Calculated properties

Ca2HfS4 in I4/mmm by PBE0 => volume 24.3 Å³/atom
RbKTl2Cl4 in P2/m by r2SCAN0 => volume 33.5 Å³/atom
TaW2Ti in Pm by r²SCAN => volume 16.5 Å³/atom
4H-tin(IV) sulfide in P6_3mc by r2SCAN+D3(BJ) => volume 23.0 Å³/atom